DFT results

Q: What does PBEsol give for tetragonal Cu$_3$BS$_4$ in I$\bar{4}$2m?
A: The single-crystal elastic constant C33 is 153.1 GPa, the single-crystal elastic constant C44 is 46.61 GPa, the Poisson's ratio (Hill) is 0.345, the polycrystalline longitudinal sound velocity is 5.976 km/s, the aggregate shear-wave velocity V$_S$ is 2.905 km/s and the elastic-constant Debye temperature T$_D$ is 391.4 K.

Task: estimate the MACE-MPA-0 (machine-learned potential) result for NiAs-type magnesium selenide in P6$_3$/mmc (+1% equibiaxial strain in (0001)).
Answer: mean atomic volume 21.4 A^3/atom

Q: What does SevenNet-l3i5 (machine-learned potential) give for hexagonal NaRbCsP in P6$_3$mc?
A: The mean atomic volume is 37.0 A^3/atom.

Task: estimate the SCAN result for hexagonal zirconium dialuminide in P6/mmm (uniaxial strain ∥ [1$\bar{1}$00]: -3%).
Answer: mean atomic volume 17.7 A^3/atom

Task: estimate the optB88-vdW result for trigonal CaBaLi$_2$P$_2$ in P$\bar{3}$m1.
Answer: single-crystal elastic constant C13 27.93 GPa, single-crystal elastic constant C33 72.02 GPa, single-crystal elastic constant C44 38.61 GPa, Poisson's ratio (Hill) 0.198, polycrystalline longitudinal sound velocity 5.486 km/s and aggregate shear-wave velocity V$_S$ 3.366 km/s

Task: estimate the LDA result for VB4 in C2/m.
Answer: average DOS within approximately ±0.4 eV of the Fermi level 0.309 states/eV per atom

Task: estimate the LAK result for NaK₃TiS₄ in P4̄3m, no. 215.
Answer: mean atomic volume 45.1 A^3/atom

Task: estimate the r²SCAN result for triclinic CdAgCuGeS$_2$Te$_2$ in P1.
Answer: enthalpy of formation -0.33 eV/atom